Simulation summary

aqueous reaction between the HF₂⁻ anion and Si(OH)₃-CH₂SiH₃ (a cluster analogue of SiC or SiCO) that breaks the Si–C linkage, microsolvated by 4 extra waters, 1 mol/L etchant, associative route
functional: ωB97M-V/SMD//B3LYP-D4
remark: this method missed its lab check
contribution of the gas-phase electronic energy to Δ‡G at T = 25 °C: -7.8 kJ/mol
implicit solvation contribution to the free energy barrier at 25 °C: 95.5 kJ/mol
zero-point energy contribution to the Gibbs free energy of activation at 25 °C: 1.4 kJ/mol
thermal enthalpy term in the activation free energy at 25 °C: -1.5 kJ/mol
entropy correction (-TΔS) to the Gibbs activation energy at 25 °C: 55.3 kJ/mol

hydrolytic Si–N scission mediated by aqueous H₃PO₄ in a Si(OH)₃-NHSiH₃ cluster representing silicon nitride, microsolvated by 3 extra waters, 1 mol/L etchant, associative route
functional: ωB97M-V/SMD//B3LYP-D4
remark: this method missed its lab check; ωB97M-V's Si-N barriers are far below those from measured etch rates
contribution of the gas-phase electronic energy to Δ‡G at T = 25 °C: -63.5 kJ/mol
implicit solvation contribution to the free energy barrier at 25 °C: 27.4 kJ/mol
zero-point energy contribution to the Gibbs free energy of activation at 25 °C: 17.3 kJ/mol
thermal enthalpy term in the activation free energy at 25 °C: -3.8 kJ/mol
entropy correction (-TΔS) to the Gibbs activation energy at 25 °C: 63.3 kJ/mol